baddeleyite (O2Zr), Cl–Ga complex (Cl_O–Ga_Zr), charge -1, spin 1/2, on the O site with 3 Zr at a mean 2.09 Å, about C1 symmetry, nucleus: Zr with 6 O at 2.12 to 2.29 Å and 1 Cl at 2.51 Å, with the most spin
functional: r2SCAN on HSE06 geometries
remark: not checked against measurements; this charge is never the stable one
quadrupole interaction constant eQV_zz/h for zirconium-91: -19.6 MHz